First-principles data

SiH2Cl2* → SiHCl2* + H* step on Co/Si-terminated CoSi(100) carrying 2.6 preadsorbed acetylacetonate (acac) ligands per nm², 1.56 nm² cell, acac: acetylacetonate by harmonic transition-state theory on rev-vdW-DF2 (remark: this method missed its lab check on clean surfaces' barriers; any barrier to entering the layer is left out) => log10 of the reaction probability per collision from the gas (300 °C, if the layer doesn't block it) -2.1
H transfer from adsorbed SiH3N(CH3)2 to the surface, leaving adsorbed SiH2N(CH3)2, on Si-terminated C54-TiSi2(111) already bearing 4.4 CH3CH(CH3)O per square nanometer, supercell area of 1.36 nm² by harmonic transition-state theory on rev-vdW-DF2 (remark: this method missed its lab check on clean surfaces' barriers; the layer has a lower arrangement that the search missed; the surface itself rearranges; counts from the reactant's rearranged layer; the top may be too high, as its layer is in a higher form than the reactant's; the search may have missed a lower arrangement of the layer; may be too fast, as any rise to the separated fragments isn't counted) => log10 of the reaction probability per collision from the gas (300 °C, if the layer doesn't block it) -17.4
reaction Al(CH3)3* → Al(CH3)2* + CH3* on Al-terminated Al3Ti(110) precovered with 3.6 CH3CH(CH3)O per nm², supercell area of 1.4 nm² by harmonic transition-state theory on optB88-vdW//rev-vdW-DF2 (remark: the same calculation in rev-vdW-DF2 missed its lab check on clean surfaces' barriers; the saddle has no imaginary mode on a rigid slab; the layer rearranges into a higher form than its reference, and a lower one may exist) => log10 of the reaction probability per collision from the gas (300 °C, if the layer doesn't block it) -7.9
H2O* decomposition to OH* + H* over Ru(10-15) in the presence of coadsorbed ethylcyclopentadienyl (EtCp) at 1.8 nm⁻², supercell area of 1.69 nm² by harmonic transition-state theory on rev-vdW-DF2 (remark: this method missed its lab check on clean surfaces' barriers; any barrier to entering the layer is left out) => log10 of the reaction probability per collision from the gas (300 °C, if the layer doesn't block it) -0.9
the reaction SiH3CH3* → CH3* + SiH3* on Ni-terminated δ-Ni2Si(100) (axes b < a < c) precovered with 2.9 PF3 per nm², 1.05 nm² cell by harmonic transition-state theory on rev-vdW-DF2 (remark: this method missed its lab check on clean surfaces' barriers; the barrier may be too high, as the path starts above the reactants' lowest state; the layer rearranges into a higher form than its reference, and a lower one may exist) => log10 of the reaction probability per collision from the gas (300 °C, if the layer doesn't block it) -1.4
the reaction H2O2* → OOH* + H* on Ir(111) precovered with 1.9 (EtCp) per nm², 1.61 nm² cell by harmonic transition-state theory on r2SCAN+rVV10//rev-vdW-DF2 (remark: the same calculation in rev-vdW-DF2 missed its lab check on clean surfaces' barriers; any barrier to entering the layer is left out) => log10 of the reaction probability per collision from the gas (300 °C, if the layer doesn't block it) 0.0
reaction MoH2Cp2* → MoH2(cyclo[CCHCHCHCH])(Cp)* + H* on Si-terminated tetragonal MoSi2(112) precovered with 19.4 Mo per nm², supercell area of 1.65 nm² by harmonic transition-state theory on RPBE//rev-vdW-DF2 (remark: may be too fast, as any rise to the separated fragments isn't counted) => log10 of the reaction probability per collision from the gas (300 °C) 0.0
surface step Ni(CH2CHCH2)2(ads) → Ni(CH2CHCH2)(ads) + CH2CHCH2(ads) on Ni/Si-terminated NiSi(111) with a preadsorbed N(CH3)2 coverage of 2.6 nm⁻², supercell area of 1.16 nm² by harmonic transition-state theory on rev-vdW-DF2 (remark: this method missed its lab check on clean surfaces' barriers; the layer rearranges into a higher form than its reference, and a lower one may exist; any barrier to entering the layer is left out; no saddle was found on the path; may be too fast, as any rise to the separated fragments isn't counted) => log10 of the reaction probability per collision from the gas (300 °C, if the layer doesn't block it) 0.0
reaction Rh(C2H4)2(acac)* → Rh(CH3C(O)CHC(CH2)O)(C2H4)2* + H* on Rh(111) precovered with 10.2 Si per nm², 1.57 nm² cell, acac: acetylacetonate by harmonic transition-state theory on RPBE//rev-vdW-DF2 (remark: the surface itself rearranges; may be too fast, as any rise to the separated fragments isn't counted) => log10 of the reaction probability per collision from the gas (300 °C) -2.8
dissociation of adsorbed N2H4 into 2 adsorbed NH2 on Mo(110) with 2.9 preadsorbed (CH3)3CN per nm², supercell area of 1.75 nm² by harmonic transition-state theory on r2SCAN+rVV10//rev-vdW-DF2 (remark: the same calculation in rev-vdW-DF2 missed its lab check on clean surfaces' barriers; any barrier to entering the layer is left out) => log10 of the reaction probability per collision from the gas (300 °C, if the layer doesn't block it) 0.0
bond scission of adsorbed Al(CH3)2F that gives Al(CH3)2* and F* on platinum (111) by harmonic transition-state theory on RPBE//rev-vdW-DF2 (remark: the barrier may be far too high, as the path may not begin at the reactant's lowest pose; a reactant or product has no intact minimum) => log10 of the reaction probability per collision from the gas (300 °C) -9.5
the reaction SiH2I2* → SiHI2* + H* on Si-terminated TaSi2(10-12) precovered with 7.9 CH3O per nm², 1.53 nm² cell by harmonic transition-state theory on r2SCAN+rVV10//rev-vdW-DF2 (remark: the same calculation in rev-vdW-DF2 missed its lab check on clean surfaces' barriers; the layer has a lower arrangement that the search missed; the surface itself rearranges; counts from the reactant's rearranged layer; the top may be too high, as its layer is in a higher form than the reactant's; the search may have missed a lower arrangement of the layer; may include a further rebuilding of the surface) => log10 of the reaction probability per collision from the gas (300 °C, if the layer doesn't block it) -14.1